First-principles data

| Compound | Space group | Theory | Result | experiment |
|---|---|---|---|---|
| Sn₅PoTe₄ | I4mm | r2SCAN+rVV10 | density 6.73 g/cm³; energy above competing phases 2 meV/atom; cohesive energy 3.23 eV/atom | - |
| KHg | Pm-3m | r2SCAN+rVV10 | density 5.74 g/cm³; energy above competing phases 65 meV/atom; cohesive energy 1.01 eV/atom; states at Fermi level 0.87 per eV per atom | KHg (KHg type, triclinic, P-1): density 5.41 g/cm³ (X-ray density, calculated from measured cell) |
| Sn₃In₄Hg₂ | I4/mmm | r2SCAN | density 8.54 g/cm³; energy above competing phases 107 meV/atom; cohesive energy 2.16 eV/atom; states at Fermi level 0.43 per eV per atom | - |
| La4S2Br3 | P-3m1 | vdW-DF3-opt2 | density 5.60 g/cm³; energy above competing phases 14 meV/atom; states at Fermi level 0.55 per eV per atom | - |
| RhSbO₄ | Cmmm | r2SCAN | density 7.18 g/cm³; energy above competing phases 34 meV/atom; cohesive energy 4.50 eV/atom | - |
| In2Te3Se2 | C2/m | r2SCAN+rVV10 | density 5.73 g/cm³; energy above competing phases 10 meV/atom; cohesive energy 3.02 eV/atom | - |
| KCuS | Cmcm | r2SCAN+rVV10 | density 2.82 g/cm³; energy above competing phases 12 meV/atom; cohesive energy 3.56 eV/atom | - |
| SnMnCo₂ | Fm3̄m | r2SCAN | density 9.17 g/cm³; states at Fermi level 0.39 per eV per atom | - |
| tantalum oxide nitride (TaON) | P2₁/c | r2SCAN | density 8.98 g/cm³; energy above competing phases 64 meV/atom; cohesive energy 7.31 eV/atom | - |
| ZrBeSi | Pnma | r2SCAN | density 4.96 g/cm³; cohesive energy 5.40 eV/atom; states at Fermi level 0.21 per eV per atom | ZrBeSi (filled NiAs type, P63/mmc): density 4.95 g/cm³ (X-ray diffraction) |
| dizirconium trioxide (Zr₂O₃) | Pmc2₁ | PBEsol | density 6.91 g/cm³; energy above competing phases 38 meV/atom | - |
| NiFe₃CaP₁₂ | R3̄ | r2SCAN | density 4.50 g/cm³; energy above competing phases -21 meV/atom; cohesive energy 4.14 eV/atom; states at Fermi level 0.02 per eV per atom | - |
| Be5Se4S | P-4m2 | r2SCAN+rVV10 | density 3.96 g/cm³; energy above competing phases 8 meV/atom; cohesive energy 4.33 eV/atom | - |
| InCuMg₂ | P4/mmm | PBEsol | density 5.03 g/cm³; energy above competing phases 39 meV/atom; states at Fermi level 0.34 per eV per atom | - |
| AlGaMgO₄ | P4₁22 | r2SCAN | density 4.56 g/cm³; energy above competing phases -17 meV/atom; cohesive energy 5.62 eV/atom | - |
| NbLi₄O₄ | I4/m | r2SCAN | density 3.22 g/cm³; energy above competing phases 106 meV/atom; cohesive energy 4.99 eV/atom; states at Fermi level 0.03 per eV per atom | - |
| magnesium silicofluoride (MgSiF₆) | R3̄ | r2SCAN | density 3.08 g/cm³; energy above competing phases -60 meV/atom; cohesive energy 5.07 eV/atom | - |
| NH₄In₄I₅ | Cmm2 | r2SCAN+rVV10 | density 4.85 g/cm³; energy above competing phases 27 meV/atom; cohesive energy 2.77 eV/atom | - |
| Ni₂Bi₄O₉ | Pna2₁ | r2SCAN+U | density 9.18 g/cm³ | - |
| RbLi2I2Br | Pmn21 | r2SCAN+rVV10 | density 3.33 g/cm³; energy above competing phases 50 meV/atom; cohesive energy 2.97 eV/atom | - |
| Nb₄BaLi₂O₈ | P2₁/m | r2SCAN+rVV10 | density 6.20 g/cm³; energy above competing phases 28 meV/atom; cohesive energy 6.46 eV/atom | - |
| Co₂CaSb₂O₈ | Cmce | r2SCAN+U | density 5.18 g/cm³; energy above competing phases 196 meV/atom | - |
| TiZr₂Lu₅N₈ | C2/m | PBEsol | density 10.44 g/cm³; energy above competing phases 37 meV/atom; states at Fermi level 0.24 per eV per atom | - |
| Cr₄CoBeO₈ | F4̄3m | r2SCAN+U | density 4.97 g/cm³; energy above competing phases 59 meV/atom | - |